Calculated properties

Calculations on the MgCd3Se3Te(11-20) surface [#156] (6.5 Å film) with DFT-PBEsol yield a computed band gap of 1.85 eV.
With DFT (r2SCAN), we obtain for a S(Se) center in FrLiHgSe2 [#119] (1 in 10) a substitution energy of 0.02 eV.